Task: estimate the PBE result for Cu–0.23% Zr with a grain size of 30 nm and Σ5(100) twist grain boundaries.
Answer: host diffusion activation energy Q_GB in the covered boundary 1.01 eV and ΔE_seg -0.976 eV

Q: What does VASP (PBE+U) give for Ca in Al18Ga18N36?
A: The defect energy level relative to the valence band maximum is 1.005 eV, the hole capture barrier is 0.128 eV, the log₁₀ C_p is -6.78 cm³/s and the emission energy is 2.79 eV.

Q: What does r2SCAN give for the (011) face of orthorhombic Cu4 Sn4 Th3 (space group Immm) (remark: on (011), nearest to Th)?
A: The dissociative chemisorption energy of CH4 with fragments on neighbouring sites at the r²SCAN level is 0.25 eV.

Task: estimate the r2SCAN result for GdCu (space group Cmcm).
Answer: heat of formation -0.19 eV per atom

Q: What does r2SCAN give for rhombohedral Ca1 F6 Ru1 (space group R-3)?
A: The cell volume per atom is 15.0 Å^3/atom.

Task: estimate the r2SCAN+rVV10 result for tetragonal As2 Ba2 Hg1 Ru2 (space group I4/mmm).
Answer: net spin moment 0.00 μ_B/atom

Task: estimate the r2SCAN result for rhombohedral Ga2 Mg1 O4 (space group R3m).
Answer: cell volume per atom 10.3 Å^3/atom

Task: estimate the DFT code (PBEsol) result for WSe2: monolayer WSe2 with 2 Nb added, and 1 Se and 2 W removed, structure f6469d.
Answer: ΔE vs. initial structure -0.08 eV